Relaxed structures from a DFT study of interstitial K in HfZrO4 (P-1)

They can include metastable forms and reference structures, such as a clean host or a free molecule. Learned potentials proposed many of the starting structures, and made any amorphous part.

A periodic cell (Hf12KO48Zr12, charge +1), relaxed in DD-RSH-CAM with forces of up to 0.15 eV/Å left:
73
Lattice="-6.0065 5.1987 -5.2178 -6.0416 -5.2094 -5.2139 -3.3502 0.0228 10.493" pbc="T T T"
O -8.572 -0.901 -7.091
Zr -10.284 0.166 -6.746
Hf -7.416 -2.395 -6.356
Hf -7.188 2.826 -6.088
O -9.015 1.675 -5.987
O -10.932 -1.282 -5.325
O -6.332 -3.949 -5.154
O -11.364 1.255 -5.098
O -6.2 1.279 -5.019
O -8.116 -1.718 -4.44
O -8.058 3.456 -4.358
Hf -9.813 -2.822 -4.106
Hf -9.812 2.358 -4.123
Zr -12.038 -0.229 -3.683
Zr -6.934 -0.231 -3.675
O -8.613 0.889 -3.364
O -5.336 -1.386 -2.761
O -10.49 -1.353 -2.721
O -5.346 3.806 -2.678
O -5.853 -3.876 -2.503
O -10.923 1.332 -2.457
O -5.775 1.299 -2.451
O -12.804 -0.917 -1.799
O -7.669 -0.907 -1.829
O -7.636 4.299 -1.787
O -2.432 -0.797 -1.712
Zr -14.477 0.219 -1.51
Zr -9.362 0.223 -1.494
Zr -4.186 0.202 -1.48
Hf -6.467 -2.392 -1.097
Hf -6.445 2.781 -1.063
O -8.17 -3.501 -0.775
O -3.067 1.753 -0.783
O -8.181 1.696 -0.738
O -10.049 -1.268 -0.125
O -4.882 -1.295 -0.122
O -5.332 1.267 0.142
O -10.531 1.3 0.249
O -7.22 -1.692 0.742
O -12.309 -1.798 0.815
O -7.192 3.492 0.805
Hf -8.889 -2.802 1.096
Hf -8.853 2.374 1.15
Zr -11.181 -0.328 1.498
Zr -5.998 -0.234 1.505
Zr -0.884 -0.211 1.58
O -13.071 0.686 1.727
O -7.727 -4.303 1.85
O -2.588 0.878 1.833
O -7.659 0.913 1.86
K -11.808 2.446 2.273
O -9.617 -1.355 2.478
O -4.442 -1.351 2.505
O -9.574 3.863 2.546
O -10.04 -3.845 2.738
O -4.888 1.325 2.76
O -9.895 1.33 2.876
O -6.804 -0.971 3.282
Zr -8.408 0.203 3.739
Zr -3.32 0.209 3.724
Hf -5.593 -2.339 4.136
Hf -5.564 2.795 4.122
O -7.315 -3.477 4.45
O -7.247 1.672 4.51
O -9.215 -1.271 5.099
O -4.047 -1.256 5.151
O -9.055 3.97 5.222
O -4.43 1.297 5.362
O -6.515 -1.46 5.828
Hf -8.226 -2.805 6.211
Hf -7.988 2.373 6.422
Zr -5.097 -0.091 6.759
O -6.786 0.94 7.153

A periodic cell (Hf12KO48Zr12, net moment 1 μB), relaxed in DD-RSH-CAM:
73
Lattice="-6.0065 5.1987 -5.2178 -6.0416 -5.2094 -5.2139 -3.3502 0.0228 10.493" pbc="T T T"
O -8.52 -0.841 -6.981
Zr -10.24 0.3 -6.714
Hf -7.382 -2.366 -6.282
Hf -7.398 2.81 -6.292
O -9.032 1.667 -5.848
O -10.95 -1.259 -5.328
O -6.258 -3.934 -5.119
O -11.4 1.283 -5.08
O -6.25 1.267 -5.055
O -8.133 -1.707 -4.4
O -8.152 3.521 -4.41
Hf -9.848 -2.799 -4.108
Hf -9.846 2.394 -4.081
Zr -12.063 -0.224 -3.675
Zr -6.973 -0.189 -3.668
O -8.639 0.928 -3.318
O -5.278 3.914 -2.816
O -10.508 -1.324 -2.706
O -5.396 -1.303 -2.699
O -5.841 -3.838 -2.49
O -10.972 1.348 -2.467
O -5.798 1.374 -2.446
O -12.84 -0.89 -1.801
O -7.687 -0.869 -1.784
O -2.554 -0.912 -1.841
O -7.63 4.322 -1.823
Zr -9.388 0.241 -1.467
Zr -4.236 0.213 -1.478
Hf -6.507 -2.377 -1.068
Hf -6.459 2.84 -1.068
O -8.208 -3.47 -0.784
O -3.048 1.726 -0.783
O -8.166 1.726 -0.746
O -10.019 -1.262 -0.095
O -4.93 -1.266 -0.105
O -10.525 1.307 0.136
O -5.358 1.29 0.148
K -13.327 -0.124 0.452
O -7.241 -1.707 0.817
O -7.223 3.512 0.799
O -12.181 -1.98 0.936
Hf -8.975 -2.769 1.08
Hf -8.93 2.402 1.097
Zr -6.054 -0.191 1.538
Zr -0.949 -0.207 1.501
Zr -10.982 -0.166 1.698
O -7.801 -4.306 1.792
O -2.62 0.907 1.828
O -7.736 0.916 1.852
O -12.742 1.279 2.125
O -4.48 -1.322 2.508
O -9.619 3.918 2.459
O -9.491 -1.378 2.635
O -10.156 -3.82 2.711
O -4.907 1.363 2.748
O -9.981 1.416 2.832
O -6.742 -0.806 3.424
Zr -8.653 -4.936 3.539
Zr -3.351 0.22 3.713
Zr -8.46 0.241 3.764
Hf -5.628 -2.361 4.135
Hf -5.563 2.792 4.173
O -7.391 -3.347 4.376
O -7.289 1.735 4.487
O -4.032 -1.267 5.101
O -9.236 3.937 5.074
O -9.185 -1.212 5.201
O -4.452 1.248 5.322
O -6.384 -1.623 5.979
Hf -8.086 -2.659 6.388
Hf -8.013 2.312 6.395
Zr -5.181 -0.204 6.719
O -6.912 0.812 7.101

A periodic cell (Hf12KO48Zr12, charge -1), relaxed in DD-RSH-CAM with forces of up to 0.14 eV/Å left:
73
Lattice="-6.0065 5.1987 -5.2178 -6.0416 -5.2094 -5.2139 -3.3502 0.0228 10.493" pbc="T T T"
O -8.509 -0.852 -6.979
Zr -10.238 0.288 -6.713
Hf -7.352 -2.386 -6.29
Hf -7.387 2.8 -6.283
O -9.038 1.667 -5.853
O -10.95 -1.262 -5.32
O -6.275 -3.933 -5.099
O -11.4 1.287 -5.08
O -6.253 1.255 -5.056
O -8.13 -1.705 -4.396
O -8.165 3.513 -4.396
Hf -9.839 -2.797 -4.116
Hf -9.85 2.393 -4.077
Zr -12.071 -0.223 -3.662
Zr -6.969 -0.197 -3.667
O -8.639 0.922 -3.324
O -5.274 3.907 -2.799
O -10.481 -1.325 -2.709
O -5.393 -1.311 -2.694
O -5.833 -3.844 -2.484
O -10.969 1.359 -2.462
O -5.809 1.376 -2.446
O -12.795 -0.883 -1.811
O -7.679 -0.864 -1.778
O -2.536 -0.893 -1.811
O -7.625 4.327 -1.815
Zr -9.392 0.246 -1.468
Zr -4.229 0.22 -1.485
Hf -6.503 -2.381 -1.065
Hf -6.461 2.843 -1.062
O -8.209 -3.456 -0.798
O -8.165 1.728 -0.757
O -3.048 1.727 -0.781
O -10.02 -1.256 -0.1
O -4.927 -1.264 -0.106
O -10.517 1.305 0.143
O -5.36 1.289 0.144
K -13.339 -0.11 0.399
O -7.239 -1.703 0.818
O -7.225 3.503 0.805
O -12.198 -1.981 0.926
Hf -8.992 -2.76 1.078
Hf -8.938 2.39 1.101
Zr -6.051 -0.193 1.537
Zr -0.943 -0.216 1.5
Zr -10.979 -0.182 1.701
O -7.813 -4.303 1.761
O -7.737 0.912 1.848
O -2.619 0.905 1.825
O -12.751 1.241 2.116
O -4.473 -1.313 2.508
O -9.648 3.818 2.48
O -10.29 -3.75 2.646
O -9.449 -1.368 2.64
O -4.908 1.372 2.734
O -9.987 1.381 2.846
O -6.719 -0.784 3.43
Zr -8.719 -4.929 3.484
Zr -3.349 0.227 3.714
Zr -8.458 0.23 3.768
Hf -5.63 -2.348 4.16
Hf -5.569 2.798 4.167
O -7.371 -3.296 4.404
O -7.299 1.744 4.474
O -4.009 -1.255 5.111
O -9.252 3.915 5.117
O -9.178 -1.216 5.207
O -4.447 1.256 5.293
O -6.369 -1.614 6.003
Hf -8.063 -2.659 6.373
Hf -8.011 2.315 6.388
Zr -5.14 -0.182 6.753
O -6.936 0.797 7.094

A periodic cell (Hf12KO48Zr12, charge -2, net moment 1 μB), relaxed in DD-RSH-CAM:
73
Lattice="-6.0065 5.1987 -5.2178 -6.0416 -5.2094 -5.2139 -3.3502 0.0228 10.493" pbc="T T T"
O -8.517 -0.868 -6.981
Zr -10.247 0.277 -6.718
Hf -7.328 -2.392 -6.277
Hf -7.371 2.775 -6.277
O -9.051 1.67 -5.867
O -10.954 -1.263 -5.32
O -6.292 -3.941 -5.104
O -11.404 1.286 -5.076
O -6.257 1.251 -5.05
O -8.134 -1.693 -4.381
O -8.164 3.499 -4.379
Hf -9.84 -2.794 -4.113
Hf -9.853 2.395 -4.075
Zr -6.96 -0.202 -3.654
Zr -12.093 -0.226 -3.65
O -8.643 0.916 -3.332
O -5.275 3.903 -2.788
O -10.476 -1.317 -2.71
O -5.379 -1.317 -2.687
O -5.84 -3.849 -2.473
O -10.973 1.364 -2.456
O -5.816 1.372 -2.444
O -12.817 -0.913 -1.851
O -7.677 -0.864 -1.774
O -2.479 -0.857 -1.763
O -7.621 4.333 -1.813
Zr -9.399 0.248 -1.475
Zr -4.209 0.226 -1.491
Hf -6.491 -2.381 -1.066
Hf -6.465 2.84 -1.068
O -8.195 -3.452 -0.798
O -8.163 1.721 -0.773
O -3.044 1.735 -0.764
O -4.915 -1.262 -0.103
O -10.02 -1.246 -0.097
O -10.51 1.288 0.148
O -5.36 1.29 0.139
K -13.348 -0.088 0.296
O -7.229 -1.697 0.818
O -7.233 3.502 0.789
O -12.229 -1.957 0.902
Hf -9.002 -2.738 1.074
Hf -8.949 2.383 1.1
Zr -6.047 -0.188 1.537
Zr -0.935 -0.215 1.499
Zr -10.989 -0.209 1.72
O -7.824 -4.294 1.76
O -7.747 0.903 1.838
O -2.619 0.905 1.826
O -12.766 1.174 2.1
O -4.473 -1.309 2.507
O -10.376 -3.624 2.613
O -9.403 -1.343 2.636
O -9.575 3.691 2.55
O -4.914 1.378 2.722
O -10.014 1.325 2.85
Zr -8.848 -4.954 3.395
O -6.7 -0.752 3.443
Zr -3.351 0.234 3.719
Zr -8.465 0.229 3.77
Hf -5.643 -2.332 4.185
Hf -5.579 2.801 4.156
O -7.396 -3.241 4.388
O -7.308 1.75 4.47
O -3.97 -1.249 5.108
O -9.266 3.906 5.141
O -9.172 -1.209 5.222
O -4.438 1.282 5.267
O -6.33 -1.665 6.041
Hf -8.025 -2.658 6.364
Hf -8.004 2.316 6.393
Zr -5.05 -0.149 6.812
O -6.938 0.798 7.105

A periodic cell (Hf12KO48Zr12, charge -3), relaxed in DD-RSH-CAM with forces of up to 0.31 eV/Å left:
73
Lattice="-6.0065 5.1987 -5.2178 -6.0416 -5.2094 -5.2139 -3.3502 0.0228 10.493" pbc="T T T"
O -8.546 -0.916 -7.016
Zr -10.247 0.238 -6.742
Hf -7.348 -2.45 -6.296
Hf -7.38 2.8 -6.307
O -9.035 1.656 -5.933
O -10.943 -1.3 -5.33
O -6.29 -3.953 -5.121
O -6.284 1.197 -5.089
O -11.344 1.259 -5.13
O -8.14 -1.729 -4.409
O -8.226 3.517 -4.428
Hf -9.845 -2.84 -4.127
Hf -9.848 2.369 -4.11
Zr -12.027 -0.265 -3.669
Zr -6.97 -0.245 -3.687
O -8.637 0.889 -3.363
O -5.299 3.874 -2.751
O -10.397 -1.358 -2.697
O -5.404 -1.363 -2.715
O -5.823 -3.879 -2.5
O -5.869 1.353 -2.471
O -10.909 1.336 -2.432
O -12.786 -0.989 -1.922
O -7.655 4.283 -1.853
O -7.683 -0.905 -1.8
O -2.553 -0.902 -1.804
Zr -9.391 0.205 -1.472
Zr -4.24 0.19 -1.524
Hf -6.52 -2.418 -1.059
Hf -6.48 2.822 -1.076
O -8.22 -3.518 -0.815
O -8.176 1.691 -0.77
O -3.073 1.687 -0.762
O -10.095 -1.26 -0.08
O -4.934 -1.292 -0.139
K -13.438 -0.111 0.114
O -5.392 1.262 0.115
O -10.512 1.245 0.178
O -7.257 -1.669 0.771
O -7.256 3.511 0.751
O -12.297 -1.889 0.922
Hf -9.005 -2.904 1.134
Hf -8.968 2.39 1.092
Zr -6.082 -0.219 1.5
Zr -0.937 -0.242 1.484
O -7.458 -4.142 1.675
Zr -11.032 -0.296 1.675
O -7.757 0.925 1.844
O -2.622 0.879 1.814
O -12.765 1.031 2.003
O -4.51 -1.338 2.469
O -9.599 3.754 2.524
O -10.611 -3.578 2.563
O -9.487 -1.265 2.587
O -4.927 1.363 2.68
O -10.051 1.314 2.798
Zr -8.75 -4.79 3.112
O -6.724 -0.763 3.438
Zr -3.378 0.209 3.706
Zr -8.473 0.239 3.764
Hf -5.56 2.778 4.144
Hf -5.636 -2.344 4.152
O -7.391 -3.227 4.364
O -7.338 1.77 4.468
O -3.994 -1.299 5.063
O -9.157 -1.239 5.19
O -4.56 1.249 5.198
O -9.303 3.789 5.25
O -6.314 -1.716 6.037
Hf -8.032 -2.687 6.328
Hf -8.073 2.316 6.385
Zr -5.069 -0.128 6.791
O -7.016 0.763 7.055

A periodic cell (Hf12KO48Zr12, net moment 1 μB), relaxed in DD-RSH-CAM with forces of up to 0.11 eV/Å left:
73
Lattice="-6.0065 5.1987 -5.2178 -6.0416 -5.2094 -5.2139 -3.3502 0.0228 10.493" pbc="T T T"
O -8.567 -0.896 -7.081
Zr -10.277 0.17 -6.743
Hf -7.406 -2.399 -6.359
Hf -7.181 2.822 -6.079
O -9.014 1.677 -5.978
O -10.932 -1.278 -5.317
O -6.342 -3.955 -5.158
O -11.361 1.256 -5.095
O -6.197 1.27 -5.02
O -8.116 -1.722 -4.427
O -8.048 3.44 -4.333
Hf -9.812 -2.824 -4.109
Hf -9.811 2.361 -4.117
Zr -12.041 -0.232 -3.676
Zr -6.928 -0.236 -3.671
O -8.618 0.879 -3.367
O -5.338 -1.395 -2.76
O -10.48 -1.358 -2.716
O -5.335 3.806 -2.664
O -5.845 -3.885 -2.496
O -10.921 1.334 -2.463
O -5.808 1.305 -2.446
O -12.781 -0.901 -1.786
O -7.664 -0.902 -1.82
O -7.626 4.31 -1.777
O -2.431 -0.795 -1.657
Zr -14.505 0.199 -1.523
Zr -9.363 0.228 -1.491
Zr -4.183 0.203 -1.48
Hf -6.461 -2.396 -1.096
Hf -6.451 2.784 -1.058
O -8.148 -3.499 -0.789
O -3.07 1.767 -0.785
O -8.184 1.699 -0.743
O -10.042 -1.257 -0.122
O -4.884 -1.296 -0.118
O -5.334 1.268 0.137
O -10.536 1.3 0.241
O -7.217 -1.699 0.746
O -12.293 -1.813 0.835
O -7.19 3.481 0.817
Hf -8.896 -2.807 1.087
Hf -8.881 2.39 1.15
Zr -11.175 -0.313 1.508
Zr -6.007 -0.229 1.499
Zr -0.878 -0.208 1.584
O -13.063 0.692 1.727
O -7.738 -4.327 1.824
O -7.677 0.914 1.849
O -2.593 0.873 1.828
K -11.81 2.49 2.288
O -9.608 -1.344 2.474
O -4.449 -1.346 2.5
O -9.514 3.808 2.624
O -10.011 -3.799 2.744
O -4.903 1.328 2.74
O -9.928 1.296 2.867
O -6.804 -0.958 3.275
Zr -8.416 0.203 3.733
Zr -3.332 0.209 3.731
Hf -5.605 -2.337 4.141
Hf -5.556 2.79 4.131
O -7.324 -3.491 4.416
O -7.257 1.686 4.501
O -9.228 -1.266 5.092
O -4.015 -1.282 5.124
O -4.391 1.314 5.3
O -9.054 3.975 5.251
O -6.565 -1.513 5.793
Hf -8.199 -2.808 6.184
Hf -7.987 2.373 6.43
Zr -5.095 -0.084 6.773
O -6.845 0.919 7.164

A periodic cell (Hf12KO48Zr12, charge +1), relaxed in HSE06 with forces of up to 0.29 eV/Å left:
73
Lattice="-6.0065 5.1987 -5.2178 -6.0416 -5.2094 -5.2139 -3.3502 0.0228 10.493" pbc="T T T"
O -8.342 -0.677 -6.862
Zr -10.246 0.323 -6.66
Hf -7.389 2.845 -6.362
Hf -7.19 -2.39 -6.142
O -9.129 1.823 -5.996
O -10.878 -1.297 -5.392
O -6.336 1.247 -5.168
O -6.202 -3.925 -5.041
O -11.387 1.273 -5.041
O -8.088 -1.73 -4.361
O -8.121 3.52 -4.429
Hf -9.825 -2.852 -4.073
Hf -9.822 2.421 -4.064
Zr -12.057 -0.219 -3.663
Zr -6.94 -0.208 -3.642
O -8.636 0.905 -3.381
O -5.477 3.892 -2.807
O -5.361 -1.353 -2.667
O -10.484 -1.328 -2.69
O -5.815 1.362 -2.494
O -5.815 -3.836 -2.424
O -10.949 1.362 -2.445
K -3.55 2.765 -2.227
O -2.573 -0.901 -1.857
O -12.794 -0.859 -1.773
O -7.669 -0.865 -1.76
O -7.703 4.328 -1.771
Zr -4.278 0.114 -1.482
Zr -14.494 0.237 -1.484
Zr -9.388 0.234 -1.476
Hf -6.525 2.842 -1.088
Hf -6.524 -2.39 -1.03
O -8.205 1.746 -0.769
O -8.213 -3.476 -0.702
O -2.853 1.472 -0.544
O -4.935 -1.277 -0.074
O -10.044 -1.249 -0.05
O -5.34 1.276 0.117
O -10.503 1.286 0.159
O -12.4 -1.673 0.829
O -7.186 3.494 0.821
O -7.231 -1.714 0.864
Hf -8.94 2.435 1.121
Hf -8.952 -2.801 1.158
Zr -0.965 -0.183 1.54
Zr -11.134 -0.162 1.589
Zr -6.051 -0.19 1.558
O -7.765 0.894 1.822
O -7.764 -4.307 1.864
O -12.865 0.882 1.916
O -2.587 0.971 1.983
O -4.472 -1.311 2.526
O -9.591 3.913 2.516
O -9.554 -1.323 2.575
O -10.05 1.413 2.73
O -10.097 -3.802 2.816
O -4.951 1.374 2.763
O -6.77 -0.838 3.471
Zr -8.495 0.228 3.699
Zr -3.384 0.251 3.771
Hf -5.599 -2.37 4.168
Hf -5.568 2.861 4.178
O -7.336 1.783 4.394
O -7.315 -3.448 4.479
O -4.034 -1.247 5.145
O -9.177 3.946 5.087
O -9.072 -1.239 5.229
O -4.507 1.315 5.39
O -6.291 -1.758 6.084
Hf -8.192 2.396 6.149
Hf -8 -2.8 6.421
Zr -5.184 -0.18 6.762
O -6.957 0.805 6.966

A periodic cell (Hf12KO48Zr12, charge +1), relaxed in DD-RSH-CAM with forces of up to 0.20 eV/Å left:
73
Lattice="-6.0065 5.1987 -5.2178 -6.0416 -5.2094 -5.2139 -3.3502 0.0228 10.493" pbc="T T T"
O -8.354 -0.685 -6.887
Zr -10.244 0.343 -6.652
Hf -7.389 2.845 -6.361
Hf -7.185 -2.39 -6.142
O -9.111 1.807 -5.971
O -10.892 -1.294 -5.404
O -6.326 1.244 -5.164
O -6.201 -3.925 -5.036
O -11.374 1.274 -5.027
O -8.102 -1.714 -4.385
O -8.13 3.541 -4.447
Hf -9.82 -2.856 -4.069
Hf -9.818 2.423 -4.063
Zr -12.063 -0.214 -3.661
Zr -6.944 -0.212 -3.643
O -8.621 0.922 -3.357
O -5.491 3.886 -2.816
O -10.501 -1.325 -2.702
O -5.374 -1.346 -2.675
O -5.804 1.354 -2.486
O -5.802 -3.838 -2.416
O -10.932 1.359 -2.435
K -3.572 2.774 -2.215
O -2.586 -0.919 -1.873
O -12.808 -0.88 -1.79
O -7.688 -0.888 -1.786
O -7.721 4.305 -1.799
Zr -4.278 0.104 -1.475
Zr -14.488 0.238 -1.48
Zr -9.386 0.233 -1.47
Hf -6.534 2.841 -1.09
Hf -6.524 -2.39 -1.032
O -8.198 -3.499 -0.682
O -8.192 1.724 -0.748
O -2.856 1.477 -0.549
O -10.058 -1.252 -0.059
O -4.946 -1.281 -0.081
O -5.328 1.279 0.126
O -10.491 1.29 0.167
O -12.406 -1.669 0.831
O -7.244 -1.691 0.84
O -7.2 3.519 0.799
Hf -8.94 2.434 1.121
Hf -8.946 -2.798 1.157
Zr -0.969 -0.184 1.537
Zr -11.134 -0.157 1.583
Zr -6.054 -0.19 1.553
O -7.746 0.917 1.846
O -7.749 -4.286 1.891
O -12.85 0.902 1.935
O -2.573 0.984 1.994
O -4.486 -1.308 2.518
O -9.604 3.917 2.51
O -9.566 -1.317 2.566
O -10.036 1.409 2.739
O -10.079 -3.804 2.821
O -4.934 1.37 2.774
O -6.784 -0.859 3.445
Zr -8.49 0.227 3.696
Zr -3.376 0.251 3.771
Hf -5.603 -2.371 4.17
Hf -5.569 2.86 4.179
O -7.321 1.761 4.416
O -7.301 -3.472 4.503
O -4.043 -1.247 5.134
O -9.179 3.94 5.079
O -9.081 -1.24 5.219
O -4.494 1.314 5.401
O -6.309 -1.736 6.062
Hf -8.194 2.392 6.144
Hf -8.003 -2.799 6.42
Zr -5.188 -0.188 6.758
O -6.94 0.82 6.996

A periodic cell (Hf12KO48Zr12, atomic moments summing to 0.9 μB), relaxed in r2SCAN with forces of up to 0.15 eV/Å left:
73
Lattice="-6.0065 5.1987 -5.2178 -6.0416 -5.2094 -5.2139 -3.3502 0.0228 10.493" pbc="T T T"
O -8.483 -0.873 -6.915
Zr -10.257 0.228 -6.715
Hf -7.331 -2.43 -6.252
Hf -7.334 2.803 -6.271
O -9.056 1.734 -5.996
O -10.895 -1.293 -5.301
O -6.289 -3.944 -5.107
O -11.381 1.266 -5.078
O -6.248 1.282 -5.071
O -8.082 -1.777 -4.356
O -8.086 3.437 -4.396
Hf -9.808 -2.824 -4.105
Hf -9.816 2.365 -4.107
Zr -12.058 -0.299 -3.681
Zr -6.907 -0.214 -3.669
O -8.674 0.853 -3.395
O -10.447 -1.376 -2.67
O -5.328 -1.372 -2.694
O -5.275 3.848 -2.709
O -5.842 -3.865 -2.486
O -5.809 1.343 -2.476
O -11.026 1.299 -2.377
O -2.485 -0.873 -1.768
O -7.603 4.309 -1.821
O -7.614 -0.873 -1.745
Zr -9.328 0.219 -1.459
Zr -4.219 0.202 -1.493
Hf -6.454 -2.404 -1.065
Hf -6.419 2.814 -1.098
O -8.188 -3.457 -0.799
O -8.132 1.725 -0.799
O -3.035 1.75 -0.802
K -12.366 0.125 -0.317
O -4.888 -1.29 -0.093
O -10.041 -1.269 -0.045
O -5.351 1.281 0.135
O -10.403 1.313 0.223
O -7.23 3.513 0.686
O -7.209 -1.753 0.847
O -12.262 -1.862 0.971
Hf -8.937 -2.822 1.104
Hf -8.88 2.402 1.111
Zr -6.022 -0.211 1.521
Zr -0.872 -0.235 1.506
O -7.809 -4.369 1.778
Zr -10.988 -0.233 1.791
O -2.614 0.846 1.78
O -7.739 0.893 1.842
O -12.847 0.912 1.896
O -4.439 -1.385 2.502
O -9.613 3.823 2.492
O -9.467 -1.386 2.62
O -10.179 -3.803 2.697
O -4.895 1.325 2.73
O -10.009 1.351 2.849
O -6.889 3.962 3.199
O -6.671 -0.761 3.476
Zr -8.667 -4.999 3.603
Zr -3.303 0.199 3.71
Zr -8.438 0.234 3.816
Hf -5.595 -2.3 4.142
Hf -5.529 2.697 4.147
O -7.486 -3.196 4.346
O -7.24 1.687 4.536
O -4.005 -1.266 5.11
O -9.151 -1.226 5.223
O -9.075 3.928 5.167
O -4.448 1.253 5.332
O -6.324 -1.751 6.063
Hf -8.064 -2.767 6.362
Hf -7.99 2.391 6.399
Zr -5.155 -0.219 6.758
O -6.906 0.806 7.069
